First-principles data

NdTmO$_{2}$Te in I4mm, U: 5, valence: 3, element: Tm by r2SCAN+U, with Tm³⁺ and U = 5 eV (remark: with that U on Tm alone) → position of the highest filled 4f level by r2SCAN+U -4.7 eV, position of the lowest empty 4f level by r2SCAN+U 1.6 eV
Rb$_{3}$Nd$_{3}$SeS$_{5}$ in P6$_{3}$, U: 5, valence: 3 by r2SCAN+U, with Nd³⁺ and U = 5 eV → position of the highest filled 4f level by r2SCAN+U -4.2 eV, position of the lowest empty 4f level by r2SCAN+U 3.1 eV
Pr$_{8}$CoV$_{3}$O$_{16}$(AsO$_{4}$)$_{4}$ in I$\bar{4}$2m, U: 5, valence: 3 by r2SCAN+U, with Pr³⁺ and U = 5 eV → position of the highest filled 4f level by r2SCAN+U -1.6 eV, position of the lowest empty 4f level by r2SCAN+U 4.1 eV
Pr$_{3}$CBr$_{5}$ in C2/m, U: 5, valence: 3 by r2SCAN+U, with Pr³⁺ and U = 5 eV → position of the highest filled 4f level by r2SCAN+U -3.4 eV, position of the lowest empty 4f level by r2SCAN+U 2.2 eV